Calculations on C₂H₈CdCl₃N (P2₁/c) with r2SCAN+rVV10 yield an elastic modulus c46 of 1.1 GPa.

With r2SCAN, we obtain for Sr₂Zn₃O₅ (Immm) an elastic modulus c11 of 176 GPa, an elastic modulus c12 of 63.5 GPa, an elastic modulus c13 of 60.3 GPa, an elastic modulus c22 of 194 GPa, an elastic modulus c23 of 139 GPa and an elastic modulus c33 of 254 GPa.

Calculations on MnPt₅ (Cmmm) with r2SCAN yield an elastic modulus c44 of 110 GPa, an elastic modulus c55 of 120 GPa and an elastic modulus c66 of 101 GPa.

Calculations on RbHf2(PO4)3 (R-3c) with r2SCAN yield an elastic modulus c11 of 174 GPa, an elastic modulus c12 of 84.6 GPa, an elastic modulus c13 of 110 GPa, an elastic modulus c33 of 206 GPa, an elastic modulus c44 of 85.7 GPa and an elastic modulus c14 of -15.5 GPa.

With r2SCAN+rVV10, we obtain for La₅BiSe₄ (Immm) an elastic modulus c11 of 116 GPa, an elastic modulus c12 of 17.8 GPa, an elastic modulus c13 of 75.8 GPa, an elastic modulus c22 of 171 GPa, an elastic modulus c23 of 17.8 GPa and an elastic modulus c33 of 115 GPa.

With r2SCAN, we obtain for Y₂TiPd₃Ga₄ (P4̄m2) an elastic modulus c11 of 120 GPa, an elastic modulus c12 of 102 GPa, an elastic modulus c13 of 107 GPa, an elastic modulus c33 of 144 GPa, an elastic modulus c44 of 37.4 GPa and an elastic modulus c66 of 36.6 GPa.

With r2SCAN, we obtain for BaAg₂GeF₈ (P2/m) an elastic modulus c11 of 80.3 GPa, an elastic modulus c12 of 35.6 GPa, an elastic modulus c13 of 29.5 GPa, an elastic modulus c22 of 119 GPa, an elastic modulus c23 of 35.8 GPa and an elastic modulus c33 of 54.0 GPa.

Calculations on NbNi₄Ir (F4̄3m) with r2SCAN yield an elastic modulus c11 of 435 GPa, an elastic modulus c12 of 175 GPa and an elastic modulus c44 of 137 GPa.

Calculations on Na3FeS3 (P21/c) with r2SCAN yield an elastic modulus c46 of 4.0 GPa.

With r2SCAN+rVV10, we obtain for Ba₃TeS₂ (P3̄m1) an elastic modulus c11 of 70.0 GPa, an elastic modulus c12 of 22.7 GPa, an elastic modulus c13 of 30.4 GPa, an elastic modulus c33 of 61.8 GPa, an elastic modulus c44 of 32.7 GPa and an elastic modulus c14 of 11.0 GPa.

Calculations on Sc₆N₂S (C2/m) with r2SCAN yield an elastic modulus c44 of 41.4 GPa, an elastic modulus c55 of 70.7 GPa, an elastic modulus c66 of 57.3 GPa, an elastic modulus c15 of -10.9 GPa, an elastic modulus c25 of 11.0 GPa and an elastic modulus c35 of 24.1 GPa.

With r2SCAN+U, we obtain for MnTaNbO6 (P21212) an elastic modulus c44 of 62.3 GPa, an elastic modulus c55 of 76.7 GPa and an elastic modulus c66 of 82.7 GPa.

With r2SCAN+rVV10, we obtain for AgIn₅Te₈ (P4̄2m) an elastic modulus c11 of 42.3 GPa, an elastic modulus c12 of 27.4 GPa, an elastic modulus c13 of 22.0 GPa, an elastic modulus c33 of 38.9 GPa, an elastic modulus c44 of 18.6 GPa and an elastic modulus c66 of 24.4 GPa.

With r2SCAN+U, we obtain for La₁₂Ni₆O₂₅ (C222) an elastic modulus c11 of 185 GPa, an elastic modulus c12 of 109 GPa, an elastic modulus c13 of 125 GPa, an elastic modulus c22 of 242 GPa, an elastic modulus c23 of 111 GPa and an elastic modulus c33 of 213 GPa.

Calculations on Y2MgZn6 (P-3m1) with r2SCAN (remark: elastically unstable) yield an elastic modulus c11 of 90.2 GPa, an elastic modulus c12 of 60.6 GPa, an elastic modulus c13 of 59.7 GPa, an elastic modulus c33 of 110 GPa, an elastic modulus c44 of 24.5 GPa and an elastic modulus c14 of 29.8 GPa.

Calculations on La₂YSb₃ (P3̄m1) with r2SCAN+rVV10 yield an elastic modulus c11 of 104 GPa, an elastic modulus c12 of 30.6 GPa, an elastic modulus c13 of 44.5 GPa, an elastic modulus c33 of 90.6 GPa, an elastic modulus c44 of 50.3 GPa and an elastic modulus c14 of 19.5 GPa.

Calculations on Y₂TaRu₃ (Cmmm) with r2SCAN yield an elastic modulus c44 of 56.4 GPa, an elastic modulus c55 of 59.0 GPa and an elastic modulus c66 of 105 GPa.

Calculations on skutterudite rhodium triarsenide with r2SCAN yield an elastic modulus c11 of 249 GPa, an elastic modulus c12 of 67.9 GPa and an elastic modulus c44 of 79.9 GPa.

Calculations on Rh₃PdGe₄ (Pm) with r2SCAN yield an elastic modulus c11 of 316 GPa, an elastic modulus c12 of 119 GPa, an elastic modulus c13 of 123 GPa, an elastic modulus c22 of 194 GPa, an elastic modulus c23 of 136 GPa and an elastic modulus c33 of 252 GPa.

With r2SCAN, we obtain for WMoRuRh (Pmmm) an elastic modulus c44 of 233 GPa, an elastic modulus c55 of 190 GPa and an elastic modulus c66 of 182 GPa.

With r2SCAN+rVV10, we obtain for C₁₁H₁₃CuNO₆ (P2₁) an elastic modulus c44 of 10.5 GPa, an elastic modulus c55 of 7.9 GPa, an elastic modulus c66 of 9.7 GPa, an elastic modulus c15 of 0.5 GPa, an elastic modulus c25 of 1.3 GPa and an elastic modulus c35 of 1.3 GPa.

With r2SCAN+rVV10, we obtain for C₁₀H₁₁CrNO₂ (P2₁/m) an elastic modulus c46 of -0.2 GPa.

With r2SCAN, we obtain for lanthanum calcium borate (C2) an elastic modulus c44 of 24.4 GPa, an elastic modulus c55 of 59.8 GPa, an elastic modulus c66 of 79.8 GPa, an elastic modulus c15 of 17.1 GPa, an elastic modulus c25 of 14.7 GPa and an elastic modulus c35 of 29.4 GPa.

With r2SCAN, we obtain for Ca₃YIn₂ (Pmc2₁) an elastic modulus c11 of 75.4 GPa, an elastic modulus c12 of 21.9 GPa, an elastic modulus c13 of 24.7 GPa, an elastic modulus c22 of 71.0 GPa, an elastic modulus c23 of 17.6 GPa and an elastic modulus c33 of 56.0 GPa.